First-principles data

| formula | system | functional | remark | result |
|---|---|---|---|---|
| fluorinated wurtzite ZnO(10-10), with 11.9 F per nm² | ligand transfer F* + BI3 → I* + BFI2, which hands I to a top Zn atom (originally bonded to 4 F and 1 O), 1.34 nm² cell | HSE06-D3(BJ)//r²SCAN+rVV10 | r2SCAN+rVV10 missed its lab check on barriers; a higher saddle may lie on the way; the product has a lower form; the surface is metastable, as it has a lower form | effective barrier including desorption, defined as the largest rise from any state to a later state 0.83 eV |
| fluorine ingress at the stepped (321) face of molybdenum | 10.8 fluorine adatoms per square nanometer (6 per cell), all left on the surface but the most weakly bound, which moves from its best surface site to its best buried site no deeper than 2.15 Å | r²SCAN+rVV10 on rescaled rev-vdW-DF2 geometries | not checked against measurements; a lower route may have been missed | overall energy barrier without zero-point correction 5.27 eV |
| P in-diffusion at the Si-terminated (021) surface of C49-TiSi$_2$ | axes a < c < b, 1.2 P atoms/nm², from its most stable site on the surface to that up to 2.37 Å deep | BEEF-vdW on rescaled rev-vdW-DF2 geometries | not checked against measurements; the real surface would probably be partly covered by its own adatoms; the saddle leads to a state with a displaced host atom | overall energy barrier without zero-point correction 3.83 eV |
| near-surface N out-diffusion in Ru(10$\bar{1}$0) | N overlayer of areal density 10.1 nm⁻² (7 atoms per cell), most weakly held atom rising from its optimal site 2.15 to 4.3 Å beneath the surface to its optimal site no more than 2.15 Å beneath it, remainder left adsorbed | rev-vdW-DF2 | not checked against measurements; the saddle leads to a state with another adatom moved | overall energy barrier without zero-point correction 1.08 eV; ZPE correction to the activation energy 0.01 eV; rate prefactor ν at 300 °C 5.5e+12 s⁻¹ |
| NH$_2$/NH-terminated β-Si$_3$N$_4$(0001) (6.0 NH$_2$ nm⁻², 6.0 NH nm⁻²) | reaction N-H* + CoCp(CO)2 → N-Co(CO)2* + CpH (first ligand exchange), surface cell area 1.50 nm² | rev-vdW-DF2//r²SCAN+rVV10 | r2SCAN+rVV10 missed its lab check on barriers; the path ends above the lowest product, and the step's own rise may be far lower | energetic span of the reaction path, desorption included (largest rise from any state to a later one) 2.05 eV |
| (100)-oriented HfF$_4$ surface | ligand transfer F* + WCl6 → Cl* + WFCl5, which hands Cl to a top Hf atom (originally bonded to 6 F), surface unit cell of 1.52 nm² | ωB97M-V//r²SCAN+rVV10 | r2SCAN+rVV10 missed its lab check on barriers; a more strongly bound state lies off this path | effective barrier including desorption, defined as the largest rise from any state to a later state 0.94 eV |
| hydroxylated HfO$_2$($\bar{1}$11) of the monoclinic phase, with 2.3 terminal and 2.3 bridging OH groups per nm² | reaction O-H* + BCl3 → O-BCl2* + HCl (first ligand exchange), 1.31 nm² surface cell | rev-vdW-DF2//r²SCAN+rVV10 | r2SCAN+rVV10 missed its lab check on barriers; a higher saddle may lie on the way; other bonds change too; the path ends above the lowest product, and the step's own rise may be far lower; the saddle may be that of another motion | overall barrier for reaction and desorption, taken as the largest uphill energy difference from any earlier to any later state 1.08 eV |
| Cl diffusion into the Sc-terminated ScSi(010) surface | axes c < a < b, 1.7 Cl atoms/nm², from its most stable site on the surface to that 2.15 to 4.3 Å deep | RPBE on rescaled rev-vdW-DF2 geometries | not checked against measurements; the saddle leads to a state with a displaced host atom | overall energy barrier without zero-point correction 5.83 eV |
| F out-diffusion at the Si/Ti-terminated Ti$_5$Si$_3$(0001) surface | F_sub → F_ads at 2.1 atoms nm⁻², minimum-energy sites, subsurface site taken within the first 2.15 Å | rev-vdW-DF2 | not checked against measurements; not fully relaxed | overall energy barrier without zero-point correction 0.53 eV; ZPE correction to the activation energy 0 eV; rate prefactor ν at 300 °C 3e+12 s⁻¹ |
| α-AlF3(01-12) with one added AlF3 unit | ligand transfer F* + TiCl4 → Cl* + TiFCl3, which hands Cl to the added Al atom (originally bonded to 5 F; already with 2 Cl in place of as many F), 1.92 nm² cell | HSE06-D3(BJ)//r²SCAN+rVV10 | r2SCAN+rVV10 missed its lab check on barriers; a higher saddle may lie on the way; a lower path may exist; other bonds change too; the barrier may be largely the molecule's release from another site; the product has a lower form | effective barrier including desorption, defined as the largest rise from any state to a later state 2.43 eV |
| pristine GaAs(110) | etch step (*As)2(*AsF)GaF → the surface without it + GaF(g) (GaF leaving; once the site has reacted with 1 F2), 1.35 nm² supercell | rev-vdW-DF2//r²SCAN+rVV10 | not checked against measurements; a spin crossing wasn't calculated; it's only for a move to another site; the saddle may be that of another motion | overall reaction barrier, taken as the greatest climb from any state to a later one on the energy profile including desorption 2.12 eV |
| (10$\bar{1}$4)-oriented NiCl$_2$ surface | ligand transfer Cl* + SiI(CH3)3 → I* + SiCl(CH3)3, which hands I to a top Ni atom (originally bonded to 5 Cl), surface unit cell of 1.44 nm² | rev-vdW-DF2//r²SCAN+rVV10 | r2SCAN+rVV10 missed its lab check on barriers; includes a rearrangement after desorption | effective barrier including desorption, defined as the largest rise from any state to a later state 0.96 eV |